DFT results

According to RPBE, NiIrGeSi in Pmm2 has a density of states within about 0.4 eV of the Fermi level of 0.319 states/eV per atom.
According to r2SCAN meta-GGA, a neutral Ta_Co center (site 2 of 2) in TaWCo6 in P-6m2 (supercell of 24 atoms) has a density of states within about 0.4 eV of the Fermi level of 0.817 states/eV per atom.
At the PBE+rVV10L level, Zn substituting for In in Ti2InN in P63/mmc (12.5% Zn) shows a density of states within about 0.4 eV of the Fermi level of 0.495 states/eV per atom.
According to DFT (PBE), Pd substituting for Ni (next to 3 As and 3 Se) in Ni4As3Se5 in R3 (1 in 8) has a density of states within about 0.4 eV of the Fermi level of 0.533 states/eV per atom.
At the DFT (PBEsol) level, Sn3Si3C2Ge4 in Pmm2 shows a density of states within about 0.4 eV of the Fermi level of 0.155 states/eV per atom.
At the DFT (PBE) level, Zr5C2N3 in R-3m shows a density of states within about 0.4 eV of the Fermi level of 0.274 states/eV per atom.
According to DFT-LDA, a neutral H_i center in Hf2Si in I4/mcm (supercell of 24 atoms) has a density of states within about 0.4 eV of the Fermi level of 0.404 states/eV per atom.
According to revTPSS, Nb2CN in P-6m2 has a density of states within about 0.4 eV of the Fermi level of 0.493 states/eV per atom.
According to DFT (PBE), a Ga_Al center in Zr2AlN MAX phase (substitution level 1/8) has a density of states within about 0.4 eV of the Fermi level of 0.378 states/eV per atom.
According to DFT (PBEsol), Sb substituting for S (site 1 of 4) in TaW3S8 in P-6m2 (12.5% Sb) has a density of states within about 0.4 eV of the Fermi level of 0.297 states/eV per atom.
At the optB88-vdW level, an In_Si center (site 1 of 5) in W4GeSi7 in Amm2 (substitution level 1/21) shows a density of states within about 0.4 eV of the Fermi level of 0.194 states/eV per atom.
At the optB88-vdW level, AgO in P42/mmc shows a density of states within about 0.4 eV of the Fermi level of 0.489 states/eV per atom.
According to DFT-LDA, Ti2CN in P4/mmm (biaxially strained by +1% in the (001) plane) has a density of states within about 0.4 eV of the Fermi level of 0.307 states/eV per atom.
According to DFT (PBEsol), MoCoSi in F-43m (remark: doubtful) has a density of states within about 0.4 eV of the Fermi level of 1.046 states/eV per atom and a spin polarisation near the Fermi level of 26.15 %.
According to PW91, an In_Pd center in PdGa5 in I4/mcm (substitution level 1/4) (remark: doubtful) has a density of states within about 0.4 eV of the Fermi level of 0.298 states/eV per atom.
At the DFT (PBE) level, CsRbCd8As6 in P2/m shows a density of states within about 0.4 eV of the Fermi level of 0.073 states/eV per atom and an energy of mixing from RbCd4As3 and CsCd4As3 in the R-3m structure of 1.531 meV/atom.